First-principles data

compound  symmetry  system  functional  remark  isotropic ⁹¹Zr hyperfine coupling a [MHz]
baddeleyite (ZrO₂)  -  point defect Te_O, charge -1, spin 1/2, on the O site with 3 Zr at a mean 2.09 Å, about C1 symmetry, nucleus: Zr with 6 O at 2.11 to 2.26 Å and 1 Te at 2.60 Å, with the most spin  PBEsol on HSE06 geometries  hardly checked against measurements for such a metal; much of the isotropic part may be the PAW potential's error; the isotropic part is numerically unsure by about 3 MHz; the orbital term is left out, and may be large; the isotropic part lacks core polarization  37.5
ordered Hf₀.₅Zr₀.₅O₂  Pc  nearest-neighbor Al_Hf–C_O pair, polar orthorhombic phase, Hf and Zr in alternate (001) planes, charge 0, spin 1/2, on the O site with 2 Hf and 1 Zr at a mean 2.11 Å, about C1 symmetry, nucleus: Zr with 7 O at 2.03 to 2.78 Å and 1 C at 2.31 Å, 2.31 Å from the atom with the most spin  r2SCAN on HSE06 geometries  the isotropic part is numerically unsure by about 3 MHz; the isotropic part lacks core polarization; in a test radical the isotropic part was over 25% off the all-electron value  14.9
ZrSiO₄  I4₁/amd  nearest-neighbor Al_Si–Al_Si pair, charge -1, spin 1/2, about Cs symmetry, nucleus: Zr with 8 O at 2.11 to 2.34 Å, 2.34 Å from the atom with the most spin  PBEsol on HSE06 geometries  this charge is never the stable one; the isotropic part is numerically unsure by about 3 MHz; the isotropic part lacks core polarization  4.17
AlN  -  nearest-neighbor B_Al–Zr_Al pair, charge -1, spin 1, about Cs symmetry, nucleus: Zr with 5 N at 2.13 to 2.60 Å, part of the defect and with the most spin  DD-PBE0 on HSE06 geometries  hardly checked against measurements for such a metal; sensitive to the k-mesh; much of the isotropic part may be the PAW potential's error; the isotropic part is numerically unsure by about 3 MHz; the orbital term is left out, and may be large; the isotropic part lacks core polarization  14.2